Simulation summary

| Crystal | Symmetry | System | Functional | Remark | Result | experiment |
|---|---|---|---|---|---|---|
| MoCu2Al | F-43m, no. 216 | - | GGA-PBE | - | electronic density of states near the Fermi level (within about 0.2 eV) 0.857 states/eV per atom; Fermi velocity averaged over the Fermi surface 2.650 10⁵ m/s; spin polarization P close to the Fermi level 14.12 %; maximum site-projected spin moment 0.813 Bohr magnetons | - |
| L12 trinickel silicide | - | - | GGA-PBEsol | doubtful | electronic density of states near the Fermi level (within about 0.2 eV) 0.457 states/eV per atom | - |
| TaVW2 | P4/mmm, no. 123 | at the lattice parameters of TaNbW2 | vdW-DF-cx | - | electronic density of states near the Fermi level (within about 0.2 eV) 0.851 states/eV per atom; Fermi velocity averaged over the Fermi surface 5.344 10⁵ m/s | - |
| TiMoC | P3m1 | - | GGA-PBE | - | electronic density of states near the Fermi level (within about 0.2 eV) 0.635 states/eV per atom; Fermi velocity averaged over the Fermi surface 2.035 10⁵ m/s | - |
| ZrRuPtSi2 | I-4m2, no. 119 | - | PBE+SOC | - | electronic density of states near the Fermi level (within about 0.2 eV) 0.369 states/eV per atom | - |
| body-centered cubic elemental tantalum | - | under 4 GPa pressure | GGA-PBEsol | - | electronic density of states near the Fermi level (within about 0.2 eV) 1.279 states/eV per atom; Fermi velocity averaged over the Fermi surface 6.265 10⁵ m/s; Hill-averaged shear modulus GH 72.31 GPa; E_VRH 195.8 GPa; stiffness matrix element C11 308.2 GPa; stiffness matrix element C12 181.2 GPa | Ta (Im-3m) at ambient pressure: shear modulus 70 GPa, Young's modulus 185 GPa (annealed); Ta (bcc, Im-3m) at ambient pressure: C11 264 GPa (single crystal), C12 154.5 GPa (298 K) |
| HfPt2Sn | Fm-3m, no. 225 | - | LDA | - | electronic density of states near the Fermi level (within about 0.2 eV) 0.498 states/eV per atom; Fermi velocity averaged over the Fermi surface 6.431 10⁵ m/s | - |
| B1 titanium(IV) carbide | - | under 12 GPa pressure | LDA | - | electronic density of states near the Fermi level (within about 0.2 eV) 0.146 states/eV per atom | - |